| crystal | symmetry | case | method | remark | result |
|---|---|---|---|---|---|
| clean (0001) surface of ruthenium | - | band of the C-O stretch of CO bonded to W (the lower in wavenumber of 2 such; 2 modes per cell) at the reacting site before the step W(CO)5* → W(CO)4* + CO* (earlier: W(CO)6 dissociates at its bond to CO), 1.0 nm² per periodic cell | r2SCAN+rVV10 | such values missed their lab check in r2SCAN+rVV10 | intensity-weighted average harmonic wavenumber 2047 cm^-1 |
| gallium antimonide | - | vacancy-Si pair (V_Sb–Si_Sb), charge +2, Cs symmetry, local vibrational mode: the 2nd highest of 3 | DFT-r2SCAN | - | harmonic vibrational frequency 367 cm^-1; harmonic mode frequency ω (64-site supercell, Brillouin zone sampled at one point) 362 cm^-1; ω_harm (defect ²⁸Si → ³⁰Si) 357 cm^-1 |
| aluminum nitride | - | Mg-B pair (Mg_Al–B_Al), charge +1, Cs symmetry, local vibrational mode: the highest of 2, mainly a stretch of N-B | DFT-r2SCAN | - | harmonic vibrational frequency 1050 cm^-1; harmonic local-mode frequency with boron-10 substituted for the defect's boron-11 atom 1083 cm^-1; harmonic LVM frequency for ¹⁵N instead of ¹⁴N at one nitrogen located 1.48 Å from the defect boron 1040 cm^-1 |
| gallium phosphide | - | Si-Si pair (Si_Ga–Si_Ga), charge +1, C2v symmetry, local vibrational mode: the highest of 6, shared by the defect's Si and Si | DFT-r2SCAN | a nearby empty level may soften the modes too much | harmonic vibrational frequency 450 cm^-1; harmonic mode frequency ω (64-site supercell, Brillouin zone sampled at one point) 438 cm^-1; ω_harm (both defect Si atoms as ³⁰Si instead of ²⁸Si) 443 cm^-1 |
| monoclinic ZrO2 | P21/c | C on O's site next to Sr on Zr's site, charge +2, at a 3-fold site of O, C1 symmetry, local vibrational mode: the highest of 3 | RPBE at r2SCAN's lattice | its lab check passed, but had no case like this; the structure may be metastable in r2SCAN | harmonic vibrational frequency 1272 cm^-1 |
| α-cristobalite SiO2(101) with 4.9 single silanols per nm² | - | band of the O-H stretch of hydrogen-bonded OH bonded to Si (the 4th highest in wavenumber of 4 such; one mode per cell) at the reacting site before the step Si-O-H* + HfCl4 → Si-O-HfCl3* + HCl (earlier: SiCl4 binds at O-H and loses Cl as HCl, then H2O replaces the grafted group's Cl with OH, releasing HCl (three times)), 1.6 nm² cell | r2SCAN+rVV10 | such values missed their lab check in r2SCAN+rVV10 | harmonic frequency 3420 cm^-1; harmonic frequency of the deuterated isotopologue (D replacing H) 2494 cm^-1 |
| gallium nitride | - | Sc-S pair (Sc_Ga–S_N), charge +1, C3v symmetry, local vibrational mode: the highest of 2, 2-fold degenerate, in a phonon gap | HSE06 at r2SCAN's lattice | its lab check passed, but had no case like this | harmonic vibrational frequency 396 cm^-1 |
| 2H-molybdenum disulfide | No. 194 | Nb-N pair (Nb_Mo–N_S), 2H polytype, at the measured lattice, charge -1, Cs symmetry, local vibrational mode: the highest of 4 | DFT-HSE06 | - | harmonic vibrational frequency 612 cm^-1 |